First-principles data

* the reaction MoI2* → MoI* + I* on Si-terminated tetragonal MoSi2(112): optB88-vdW//rev-vdW-DF2 (remark: the same calculation in rev-vdW-DF2 missed its lab check) Ea from the adsorbed reactant 0.35 eV